Formula & Space group & Case & Method & Density of states within about 0.2 eV of the Fermi level [states/eV per atom] & Mean Fermi velocity [10⁵ m/s] & Energy relative to the unstrained cell [meV/atom] & Mean in-plane stress, positive in tension [GPa] \\
\hline
hexagonal WC & P-6m2 & +1% biaxial strain in the (0001) plane, other dimensions held & DFT (PBEsol) & 0.152 & 5.229 & 5.610 & 9.363 \\